DFT results

1. CsRbNaSb in F-43m: r2SCAN+rVV10 formation enthalpy -0.54 eV atom⁻¹
2. Sr2NiPoO6 in Fm-3m: r2SCAN+U crystal density 6.77 g cm⁻³, E_compound − E_competing phases 35 meV atom⁻¹
3. UO2Cl2 in Pnma: PBE magnetization M 0.00 μB/atom
4. CoSi2O5 in Cccm: r2SCAN+U computed smallest direct band-gap energy Eg,dir 3.98 eV
5. Eu-124 (Ba2EuCu4O8): r2SCAN V/N 13.6 Å³ per atom
6. TaCoB3 in Cmcm: PBE formation enthalpy -0.57 eV atom⁻¹
7. NiMnF8 in Imm2: r2SCAN computed Eg 0.88 eV
8. Ni2AuAl in P4/mmm: r2SCAN formation enthalpy -0.36 eV atom⁻¹
9. SrEu2Cl6 in I4/mmm: r2SCAN computed smallest direct band-gap energy Eg,dir 1.56 eV
10. LiAuF6 in R-3: r2SCAN V/N 12.1 Å³ per atom
11. malayaite (CaSnSiO5): PBE magnetization M 0.00 μB/atom
12. VO in Pm-3m: r2SCAN largest site-resolved magnetic moment 0.63 μB, magnetisation μ0M 0.05 T, abs((N_↑ − N_↓)/(N_↑ + N_↓)) at EF 15 %, energy of the lowest non-ferromagnetic order relative to the ferromagnetic state -8 meV per magnetic atom
13. rorisite (CaClF): PBE computed Eg 5.66 eV
14. LiCuMnSe2 in I-4: HSE06 computed Eg 2.35 eV
15. Ce3ZrO8 in P4/mmm: r2SCAN crystal density 6.93 g cm⁻³, E_compound − E_competing phases 48 meV atom⁻¹, energy of cohesion 7.04 eV atom⁻¹
16. Cs2SrV4O12 in P4/mmm: r2SCAN magnetization M 0.00 μB/atom